Simulation summary

formula & symmetry & functional & enthalpy of formation [eV/atom] \\
\hline
hexagonal Y$_{3}$CuAl$_{3}$Sn$_{2}$ & No. 189 & MACE-MPA-0 (machine-learned potential) & -0.56 \\